HSEsol predicts that SnGa4S4 (Pa-3) has a calculated min. direct gap of 2.80 eV, a calculated fundamental gap including spin–orbit effects of 2.73 eV, a mass density of 4.44 g/cm3 and a signed distance to the hull of all other phases (positive above) of -3 meV/atom. phonons alone in r2SCAN, at 300 K gives Ti2ZrGeN (Cmcm) (spin-orbit: if heavy) a phonon contribution to the electrical resistivity at 300 K at the r2SCAN level, with any spin-orbit coupling (SOC) correction included of 28.09 micro-ohm cm and an electron λ_mfp (300 K, r2SCAN, any SOC correction applied) of 7.1 nm. DFT-r2SCAN gives InPt3Fe9LaSrSb36 (P3) a G-modulus of 66 GPa and a Young's modulus E of 160 GPa. DFT-PBEsol gives Cu3Sn2Si3P6 (I-43m) an enthalpy of formation of -0.14 eV atom⁻¹.